Computed values

NiO (R-3m, No. 166), neutral H at an interstitial site, 28-atom supercell by GGA-PBE (remark: doubtful: the moment doesn't fit the electron count, so bands are partly filled on this k-mesh) -> total spin moment ms of the cell 0.812 μB, max. atomic spin moment ms 1.320 μB
sinoite (Si₂N₂O), neutral vacant N site, 30-atom supercell by r²SCAN -> total spin moment ms of the cell 1 μB, max. atomic spin moment ms 0.186 μB
α-quartz BeF2 (P3121), neutral F vacancy, 27-atom cell by GGA-PBE -> total spin moment ms of the cell 1 μB, max. atomic spin moment ms 0.049 μB
MgCdZnO₃ (Cm, No. 8), Ag dopant on a Cd site (site 1 of 2), 25% Ag doping by DFT-LDA -> total spin moment ms of the cell 1 μB, max. atomic spin moment ms 0.309 μB